First-principles data

Task: estimate the harmonic transition-state theory on RPBE//rev-vdW-DF2 result for the dissociation of adsorbed HI into adsorbed H and I on the Si-terminated (112) surface of tetragonal MoSi2 precovered with 6.5 I per nm² (A = 1.24 nm²) (remark: the layer has a lower arrangement that the search missed; the surface itself rearranges).
Answer: log10 of the reactive sticking coefficient at 300 °C, neglecting site blocking by the layer -11.4

Q: What does LC-ωPBE-D3(BJ)/SMD//B3LYP-D4 give for the aqueous oxidation of the Ge-Si bond of GeH(SiH3)(OH)-SiH3 (a cluster model of SiGe) by H2O2 with HCl (3 further explicit waters, etchant at 1 mol/L, its parts already together, multistep oxidation) (remark: this method missed its lab check)?
A: The reactant-complex free energy at 25 °C, referenced to the free reactants is 10.4 kJ/mol, the Gibbs activation energy ΔG‡ of TS1 measured from the separate reactants (2 H transfers with formation of the Si-O bond, 25 °C) is 84.4 kJ/mol, the relative Gibbs free energy of Int1 (bond unbroken, 25 °C, separated reactants = 0) is 72.5 kJ/mol, the free energy of the second transition state (Ge–Si bond breaking) relative to the isolated reactants at 25 °C is 107.6 kJ/mol, the Gibbs free energy of the second intermediate (bond cleaved, nothing in its place) relative to the separated reactants at 25 °C is 73.8 kJ/mol and the Gibbs energy of the third transition state relative to the separated reactants (Ge-O forms, O-O breaks and H transfer, 25 °C) is 116.1 kJ/mol.

Q: What does HSE06 hybrid DFT give for interstitial rhodium in alpha-aluminum(III) oxide (R-3c) (lowest formation energy configuration for each q) (remark: the supercell may bias an open shell's anisotropy; not checked against measurements)?
A: The lowest eigenvalue of the elastic dipole tensor in charge state +1, with the Fermi level at the VBM (positive for lattice expansion) is 22.0 eV, the P2 (principal elastic dipole components ordered P1 ≤ P2 ≤ P3, positive = expansive), q = +1, EF = E_VBM is 22.0 eV and the largest eigenvalue of the defect force-dipole tensor at charge +1, with the Fermi level at the valence band edge (positive when the defect expands the lattice) is 36.1 eV.

Task: estimate the HSE06 on r2SCAN geometries result for an O atom (neighbours Ga at 1.77 Å (which has 4 O), Ga at 1.83 Å (4 O), Ga at 2.19 Å (6 O); 3.29 Å from the defect) at an O vacancy holding one H (charge +1; as H on metal; the missing O was bonded to 3 Ga; nearest metals Ga at 1.7 Å, Ga at 1.9 Å, Ga at 2.8 Å, Ga at 2.9 Å and Ga at 3.2 Å) in amorphous Ga2O3 (remark: such values missed their lab check; a learned potential made the glass).
Answer: ¹⁷O QCC (C_Q) 5.52 MHz and electric field gradient asymmetry parameter 0.79